compound  space group  case  method  energy of a vacancy of O in a face [eV]
Li2MnW3O12  P2/c  element: O, u: Mn 0.7  r2SCAN+U with 0.7 eV on Mn  0.67
Cs2FeO4  Pnma  element: O  r2SCAN+U  1.08
tetragonal V2O5  P-4m2  element: O  r2SCAN+U  1.44
tetragonal GeV2MoO10  P4/n  -  r2SCAN+U  2.16
monoclinic Bi7Ta3O18  C2/m  -  r2SCAN meta-GGA  3.98
Mg3W2O10  Pbcn  element: O  r2SCAN+U  -0.61
orthorhombic MnSnO4  Cmmm  element: O  r2SCAN+U  0.67
monoclinic CaPbV2O8  C2  element: O  r2SCAN meta-GGA  -0.47
rhombohedral KMn2(PO4)3  R-3  -  r2SCAN+U  -0.21
Sr3PoO6  P21/c  element: O, face: (0 1 1)  r2SCAN meta-GGA  1.85
monoclinic CuGa3V4O16  P2/m  element: O  r2SCAN+U  0.75
perovskite CdVO3  -  element: O, face: (0 1 0)  r2SCAN+U  2.83
triclinic FeVO4  P-1  element: O  r2SCAN+U  3.92
ceria (CeO2)  -  -  r2SCAN meta-GGA  3.22
orthorhombic YWO4  Cmmm  -  r2SCAN+U  4.62
Cs2PbW3O12  P4332  -  r2SCAN meta-GGA  -1.34
CoV(BO3)2  R-3  element: O  r2SCAN meta-GGA  3.74
hexagonal Sr5V3O13  P6_3/m  -  r2SCAN meta-GGA  3.64
gamma-FeO(OH)  Cmc21  element: O, u: Fe 1.5  r2SCAN+U with 1.5 eV on Fe  3.86
triclinic K8Sr8BiV7O32  P1  -  r2SCAN meta-GGA  0.43
MgNiO3  R-3  element: O  r2SCAN+U  1.19
monoclinic MgNi2O4  P2/m  element: O  r2SCAN+U  1.32
Li2NiO3  C2/c  -  r2SCAN+U  0.11
orthorhombic CoVO4  Cmcm  element: O  r2SCAN+U  0.37
monoclinic YFe2O5  P2_1/c  element: O  r2SCAN+U  0.53
BiInO4  P2/c  element: O, face: (0 1 0)  r2SCAN meta-GGA  -0.32
hexagonal SrTa4O11  P6_322  -  r2SCAN meta-GGA  5.38
CuFeO(PO4)  Pnma  element: O  r2SCAN+U  2.91
MnTiO4  Cmmm  element: O, face: (0 1 0)  r2SCAN+U  0.60
orthorhombic Tl2SrO4  Pnma  element: O, face: (1 1 0)  r2SCAN meta-GGA  0.79
orthorhombic Ca2RuO4  Pbca  -  r2SCAN meta-GGA  4.06
monoclinic CuVO4  C2/c  element: O, face: (0 1 1)  r2SCAN+U  -1.71